r2SCAN gives In5ZnS8 in No. 216 an E_form of -0.74 eV/atom.